Calculations on the Sc_Hf–Ti_Hf complex in monoclinic HfO2 [P21/c, monoclinic] with HSE06 (remark: the host may rearrange around Sc_Hf–Ti_Hf(+1)) yield a binding energy (Sc_Hf^{0} + Ti_Hf^{+1} ⇌ (Sc_Hf-Ti_Hf)^{+1}, positive if bound) of 0.11 eV.